Calculated properties

According to r²SCAN shifted to the HSE06 gap, RbSeF5 (Pnma) has a long-wavelength index of refraction of 1.53, a high-frequency dielectric constant ε∞ of 2.34, a RI at 589 nm of 1.54, a double refraction at long wavelengths of 0.104, a birefringence (λ = 589 nm) of 0.111 and an Abbe number (νd) of 53.
According to r²SCAN+rVV10, Nb2VSe6 (P-1) has a niobium 4d density of states at the Fermi energy per eV per niobium atom of 0.25, a vanadium 3d density of states at the Fermi energy per eV per vanadium atom of 1.00 and a selenium 4p density of states at the Fermi energy per eV per selenium atom of 0.11.